Formula  Symmetry  Case  Functional  Remark  Result
Mg14NiSn  Amm2  neutral Sn interstitial, 32-atom cell, from the pure elements  PET-OMat-S (machine-learned potential)  doubtful: a label or description may not fit the structure that was computed  energy of formation 0.00 eV
In4Ga2N3As3  P3m1, trigonal  magnesium on the indium site (site 4 of 4), 1-in-16 replacement  r²SCAN  -  unit cell dimension a 3.766 Å; c-axis length 19.16 Å; mean dopant–nearest-neighbour distance 2.000 Å; change in cell volume per atom -1.337 %
Sc2NiAs  -  thin (010)-oriented layer, slab thickness of about 9 Å, surface indexed in the ordered cell  PBEsol  doubtful: the cells may be in different spin or electronic states, so their differences needn't come from the stated change  workfunction 3.90 eV
NbRhNi  Amm2  (010) surface, 3.6 Å film  mBEEF  -  workfunction 4.15 eV
Sc3FeC4(010)  Immm, orthorhombic  6.5 Å thick layer  r²SCAN  -  surface energy per unit area 2.43 J/m²
KRbSn2S3  R-3m  -  HSE06  -  mass density 3.045 g/cm3; mean nearest-neighbour (NN) spacing 2.812 Å; unit cell dimension a 7.502 Å; c-axis length 15.38 Å; S–neighbour distance averaged over the 2 closest atoms 2.516 Å
Hf2Ta2C3  R3m  neutral Ta vacancy (3-fold site), 28-atom cell  HSE06  doubtful: the average over energy may be far from the value at the Fermi level itself, and can even change the other way  density of states within about 0.4 eV of the Fermi energy 0.300 states/eV per atom
KBiSTe  R3m, rhombohedral  selenium on the tellurium site, 1-in-7 replacement  HSE06  -  theoretical max. energy gap near EF 1.962 eV; theoretical energy separation between the highest filled and lowest empty states 1.962 eV
Ta2NbCr5N4  P4mm, tetragonal  neutral missing nitrogen atom (next to 5 Cr and 1 Ta), simulation box of 48 atoms  r²SCAN  doubtful  density of states within about 0.4 eV of the Fermi energy 0.331 states/eV per atom; spin polarization around the Fermi energy -10.36 %; total spin magnetic moment of the cell 7.477 μ_B; maximum spin magnetic moment on a single atom 2.833 μ_B
Ca3Mg3In8  C2/m, monoclinic  neutral calcium self-interstitial, simulation box of 28 atoms  r²SCAN  -  largest atomic shift in the host crystal 1.381 Å
W2SSeTe2  P3m1  neutral W vacancy (next to 3 S and 3 Te), 24-atom cell  HSE06  -  theoretical energy separation between the highest filled and lowest empty states 0.035 eV
SrPtAgGa2(100)  P4/nmm, tetragonal  8.8 Å thick layer  r²SCAN  doubtful  density of states within about 0.2 eV of the Fermi energy 0.520 states/eV per atom